Calculated properties

DFT-r2SCAN gives orthorhombic BiYOS2 [Ima2] a mean distance from Y to its 2 nearest neighbours of 2.247 Å.